Simulation summary

## V6C2N(10-10) surface (P-31m), outermost layer V2N, subsurface V2C
DFT-r2SCAN results
WF: 3.55 eV

## Y3Mg3Ir2Ag(11-20) surface (P-62m), outermost layer a half-occupied layer of Mg, subsurface 2 Mg
DFT-r2SCAN results
WF: 3.36 eV

## B2 SmTl(100) surface, outermost layer a half-occupied layer of Sm, subsurface Tl
DFT-r2SCAN results
WF: 2.53 eV

## AgCuHgSnTe4 (I-4), (101) surface, ending in half a plane of Te over Hg
r²SCAN+rVV10 results
WF: 4.87 eV